{"compound": "hexagonal GaN", "system": "B_Ga-O_N pair, charge +1, Cs symmetry, local vibrational mode: the 9th highest of 10, in a phonon gap", "method": "DFT-r2SCAN", "remark": "its lab check passed, but had no case like this", "isotope shift of the harmonic wavenumber (¹⁰B in place of ¹¹B at the defect's B) [cm-1]": 3.9}